Calculated properties

r2SCAN+D3 gives amorphous Se0.68Ge0.26Sb0.06 (remark: a learned potential made the glass) a formation energy of -0.173 eV atom⁻¹. r2SCAN meta-GGA gives amorphous tantalum silicon magnesium oxynitride (Si/(Ta+Si+Mg) = 0.37, Mg/(Ta+Si+Mg) = 0.18, N/(N+O) = 0.26) (remark: a learned potential made the glass) a formation energy of -2.383 eV atom⁻¹. r2SCAN meta-GGA gives non-crystalline 63.9SiO2-24.5La2O3-11.6Y2O3 (mol%) (remark: a learned potential made the glass) a formation energy of -3.397 eV atom⁻¹. r2SCAN meta-GGA predicts that amorphous Al0.34Sr0.27Si0.2Mg0.19O1.37 (remark: a learned potential made the glass) has a formation energy of -3.108 eV atom⁻¹. r2SCAN meta-GGA gives amorphous Si84Ta16 oxynitride with 40% N (remark: a learned potential made the glass) a formation energy of -2.039 eV atom⁻¹. r2SCAN meta-GGA gives amorphous silicon yttrium oxynitride (Y/(Si+Y) = 0.18, N/(N+O) = 0.4) (remark: a learned potential made the glass) a formation energy of -2.210 eV atom⁻¹. r2SCAN meta-GGA gives amorphous silicon strontium tantalum oxynitride (Sr/(Si+Sr+Ta) = 0.29, Ta/(Si+Sr+Ta) = 0.17, N/(N+O) = 0.35) (remark: a learned potential made the glass) a formation energy of -2.339 eV atom⁻¹. r2SCAN+D3 gives amorphous Se0.61Ge0.32Si0.07 (remark: a learned potential made the glass) a formation energy of -0.226 eV atom⁻¹. r2SCAN meta-GGA predicts that amorphous silicon scandium titanium oxynitride (Sc/(Si+Sc+Ti) = 0.19, Ti/(Si+Sc+Ti) = 0.08, N/(N+O) = 0.06) (remark: a learned potential made the glass) has a formation energy of -2.932 eV atom⁻¹. r2SCAN meta-GGA gives amorphous silicon magnesium oxynitride (Mg/(Si+Mg) = 0.09, N/(N+O) = 0.16) (remark: a learned potential made the glass) a formation energy of -2.541 eV atom⁻¹. r2SCAN+D3 predicts that amorphous Se0.42Ge0.33Si0.18Ga0.07 (remark: a learned potential made the glass) has a formation energy of -0.139 eV atom⁻¹. r2SCAN+D3 predicts that amorphous Se0.74Ge0.14Ga0.12 (remark: a learned potential made the glass) has a formation energy of -0.218 eV atom⁻¹. r2SCAN+D3 predicts that amorphous Ge22Ga13Si9Se56 (remark: a learned potential made the glass) has a formation energy of -0.329 eV atom⁻¹. r2SCAN meta-GGA predicts that amorphous Si89Sc11 oxynitride with 22% N (remark: a learned potential made the glass) has a formation energy of -2.488 eV atom⁻¹. r2SCAN meta-GGA predicts that amorphous silicon titanium oxynitride (Ti/(Si+Ti) = 0.1, N/(N+O) = 0.06) (remark: a learned potential made the glass) has a formation energy of -2.794 eV atom⁻¹. r2SCAN meta-GGA predicts that amorphous silicon titanium oxynitride (Ti/(Si+Ti) = 0.09, N/(N+O) = 0.18) (remark: a learned potential made the glass) has a formation energy of -2.520 eV atom⁻¹.